## Ca3Au4In2Ga2 (P-3m1, #164)
DFT (r2SCAN) results
nearest-neighbour Au–Ga distance: 2.67 Å
nearest-neighbour Au–In distance: 2.80 Å
nearest-neighbour Ca–Au distance: 2.99 Å